r2SCAN+rVV10 gives the reaction Si2Cl6(g) + H* → SiCl3* + SiHCl3(g) (exchange with a surface group; the two bonds swap partners) at a surface Ge atom on H-terminated Ge(110) (slab model with a 1.36 nm² lateral cell) (remark: not checked against measurements) an E_ads before reaction (negative = bound) of -0.36 eV, a reaction energy from separated reactants to separated products of -0.37 eV, an E(adsorbed products) − E(separated reactants), before desorption of -0.71 eV and a desorption energy of the gaseous product of 0.34 eV. HSE06-D3(BJ)//r2SCAN+rVV10 with a ωB97M-V cluster correction gives the etch step (*O)2SiF2 + CF3(g) → (*O)SiF2• + *OCF3 (CF3• breaking the Si-O back bond, from the O side) on amorphous SiO2 with 4.1 F per nm² (at a site with one Si that starts bonded to F at 1.56, F at 1.58, O at 1.60 and O at 1.61 Å, whose 1.61 Å bond breaks, 1.45 nm² cell) (remark: not checked against measurements; one patch of a glass that a learned potential made; one site of one small amorphous model; the surface is metastable, as it has a lower form) an adsorption energy E_ads before reaction (negative = exothermic) of -0.21 eV and a ΔE (separated reactants → product) of 1.87 eV. rev-vdW-DF2//r2SCAN+rVV10 gives the reaction Si-H* + Al(iBu)3 → Si-Al(iBu)2* + isobutane (ligand exchange on a hydrogen-ended surface) on H:Si(100)-2×1 with both atoms of every dimer singly terminated (simulation box cross-sectional area: 1.18 nm2) (remark: not checked against measurements) an adsorption energy E_ads of the reactant (negative = exothermic) of -0.86 eV, a reaction energy from separated reactants to separated products of -1.04 eV, an energy of reaction with all products still adsorbed, relative to the isolated reactants of -1.33 eV and a desorption energy of the gas-phase product of 0.29 eV. ωB97M-V//r2SCAN+rVV10 gives the reaction OH* + AcOH → OAc* + H2O (surface group's replacement) on bixbyite In2O3(111) ALD starting surface with 3.4 bridging hydroxyls (OH) per nm² (slab model with a 1.78 nm² lateral cell) (remark: not checked against measurements; a more strongly bound state lies off this path) an E_ads before reaction (negative = bound) of -0.74 eV.